Computed values

DD-PBE0 on HSE06 geometries gives the vacancy–In complex (V_Ga–In_Ga) in beta-Ga2O3 (space group C2/m) (charge -1, spin 1, on the Ga site with 4 O at a mean 1.84 Å and the Ga site with 6 O at a mean 2.00 Å, about Cs symmetry) a total gallium spin population of -0.03 electrons, a total indium spin population of 0.00 electrons and a total oxygen spin population of 2.03 electrons.
r2SCAN on HSE06 geometries gives the Li–In complex (Li_Ga–In_Ga) in GaN (charge 0, spin 1, about C1 symmetry) a total gallium spin population of -0.05 electrons, a total indium spin population of 0.00 electrons, a total lithium spin population of 0.04 electrons and a total nitrogen spin population of 2.01 electrons.
HSE06 hybrid DFT predicts that the S–O complex (S_P–O_P) in GaP (charge +1, spin 1/2, about Cs symmetry) (remark: this charge is never the stable one) has a total gallium spin population of 0.57 electrons, a total oxygen spin population of 0.10 electrons, a total phosphorus spin population of 0.27 electrons and a total sulfur spin population of 0.06 electrons.